1. free-standing HfO2 slab (parent phase: monoclinic P21/c, orientation: (110), cation layers: 8), biaxially strained by +3%, no adsorbates: HSE06 on r²SCAN+rVV10 geometries (remark: not checked against measurements; the k-mesh can miss a band edge) electron affinity from the bulk CBM, averaged over both surfaces 1.16 eV
2. Pca2_1 ZrO2 (111) slab in vacuum (5 cation layers), P ∥ c, 1 H2O(ads) per face and 1 H⁺ transferred (+ face → − face) per 46 Å² cell: r²SCAN+rVV10 (remark: not checked against measurements; sensitive to the arrangement of H; the k-mesh can miss a band edge) bulk-based EA of the positively polarized surface 2.47 eV, E_vac − E_CBM(bulk) at the negative polar face 2.44 eV
3. substrate-free Hf0.5Zr0.5O2 film 5 cation layers thick, cut parallel to the (101) plane of the tetragonal P42/nmc crystal, indexing cell: 3.6 × 3.6 × 5.2 Å, cation order: alternating Hf/Zr planes, surface cell: 2×1, adsorbates: none: one-shot HSE06 on r²SCAN+rVV10 orbitals and geometries (remark: not checked against measurements; the k-mesh can miss a band edge) electron affinity from the bulk CBM, averaged over both surfaces 2.31 eV